Computed values

rev-vdW-DF2 gives the dissociation of adsorbed RuCl₂(CO)₃ into adsorbed RuCl(CO)₃ and Cl on Ru(0001) (remark: this method missed its lab check; it probably has a faster way to split; further bonds break past the saddle) a forward barrier E<sub>a</sub>,fwd, referenced to the adsorbed reactant of 0.03 eV and an E<sub>TS</sub> relative to the gas-phase reactant of -4.81 eV.
r2SCAN+rVV10 predicts that the reaction GaMe3 → GaMe2* + Me* (GaMe3 = trimethylgallium) at a full inhibitor layer of butanethiol (bound by BuSH → C4H9S* + ½ H2; 5.9 per nm²), less one molecule per cell, on Mo (110), bare (1.54 nm² surface unit cell) has a Ga–C distance of the forming or breaking bond in the activated complex of 2.76 angstrom, a Ga–Mo distance of the forming or breaking bond in the activated complex of 2.67 angstrom and a C–Mo distance of the forming or breaking bond in the activated complex of 2.28 angstrom.
PBE0-D3(BJ)/SMD//B3LYP-D4 with 12 explicit outer waters predicts that the aqueous equilibrium [Hg(NH3)5]²⁺ + NH3 ⇌ [Hg(NH3)6]²⁺ (remark: the same calculation in ωB97M-V/SMD missed its lab check; the method's mean absolute error on like measurements is 2.2 log units) has a log K for binding at 25 °C of -3.0.
HSE06 hybrid DFT gives the point defect Si<sub>Sb</sub> in orthorhombic diantimony triselenide (Pnma) (at the 4c position, 5 × Se at ⟨d⟩ = 2.84 Å) (remark: not checked against measurements) a lowest value of q among the stable charge states of -1 e.
PBEsol + Landauer transport gives F occupying an interstitial site at the (113) twin boundary of C54-structured TiSi<sub>2</sub> (1.4 solutes/nm², a < b < c setting) (remark: the same calculation in r2SCAN missed its lab check on pure metals' clean boundaries; may not be converged) a solute contribution to the specific grain boundary resistance of 0.13 fΩ m², an areal resistance of 1.79 fΩ m², an average probability of electron reflection of 51.8 % and a Landauer conductance per unit area of 0.2894 ×10¹⁵ S/m².
r2SCAN meta-GGA gives an In atom (bonded to 5 O; 3.61 Å from the defect) at an O vacancy holding two H (charge 0; as two H on metals; the missing O was bonded to 1 In and 3 Zn; nearest metals Zn at 1.9 Å, Zn at 1.9 Å, In at 2.1 Å, Zn at 2.2 Å and In at 3.6 Å) in amorphous In-Ga-Zn-O (In:Ga:Zn = 5:1:6) (remark: such values missed their lab check, which had only other elements; a learned potential made the glass) a QCC C_Q for In-115 of -198 MHz and an electric-field-gradient (EFG) asymmetry η of 0.48.
r2SCAN meta-GGA predicts that the point defect Si<sub>Sb</sub> in AlSb (aluminium antimonide) (F-43m) (in the q = -1 charge state) has a Si displacement from the ideal lattice site of 0.00 angstrom.
r2SCAN+rVV10 predicts that Ti on W's site beside an adatom of H in free-standing monolayer 2H-WSe2 (remark: the same atoms are lower as another defect; not checked against measurements) has an association energy (positive means attraction) for neutral defects of 1.42 eV.
rev-vdW-DF2 with spin-orbit coupling predicts that bilayer MoSi<sub>2</sub>N<sub>4</sub> in the parallel AbBcBbA BcCaCcB configuration (stacking listed bottom to top, anions in uppercase, symmetric dual-gate doping, electronic temperature 300 K, fixed atomic positions) (remark: not checked against measurements) has a carrier fraction in layer 1 (counted from the bottom) at 0.3×10¹³ cm⁻² electron doping of 0.05, a carrier fraction in layer 2 (counted from the bottom) at 0.3×10¹³ cm⁻² electron doping of 0.95, a carrier fraction in layer 1 (counted from the bottom) at 1×10¹³ cm⁻² electron doping of 0.25, a carrier fraction in layer 2 (counted from the bottom) at 1×10¹³ cm⁻² electron doping of 0.75, a carrier fraction in layer 1 (counted from the bottom) at 3×10¹³ cm⁻² electron doping of 0.40 and a carrier fraction in layer 2 (counted from the bottom) at 3×10¹³ cm⁻² electron doping of 0.60.
PBE0-D3(BJ)/SMD//B3LYP-D4 with no outer waters and a literature proton hydration energy predicts that the aqueous half-reaction [Fe(C2H7O7P2)(OH)(H2O)4]⁺ + e⁻ ⇌ [Fe(C2H6O7P2)(H2O)4] + H2O (ligand, in any protonation state: 1-hydroxyethane-1,1-diphosphonate) (remark: the same calculation in ωB97M-V/SMD missed its lab check; the method's mean absolute error on like measurements is 0.38 V) has a standard-state reduction potential referenced to SHE of 1.04 V.
PBEsol ΔSCF on r2SCAN geometries predicts that a Ti atom (bonded to 5 N at 2.01 to 2.13 Å; in the electrode's outer plane) in a stack of monoclinic ZrO2(010) between TiN(001) electrodes (remark: atoms' shifts narrowly missed their lab check; one small model of the interface; the stack has a lower, rebuilt form; the stack's own moments are left out) has a Fermi-level-referenced Ti 2p3/2 binding energy (calibrated with one measured line) of 455.47 eV, a XPS binding-energy shift of Ti 2p referenced to the average line in the electrode's interior of -0.09 eV, an initial-state contribution to the Ti 2p core-level shift relative to the mean line inside the electrode of -0.11 eV and a final-state contribution to the Ti 2p core-level shift relative to the mean line inside the electrode of 0.02 eV.
binary-encounter-Bethe (BEB) theory on Hartree-Fock orbitals with an ωB97M-V threshold predicts that gaseous AlI (name: aluminium monoiodide) (remark: not checked against measurements) has a total EI cross section (70 eV) of 8.97 Å², a total EI cross section (100 eV) of 7.98 Å², a total EI cross section (200 eV) of 5.58 Å², a total EI cross section (500 eV) of 2.98 Å² and a total EI cross section (1000 eV) of 1.73 Å².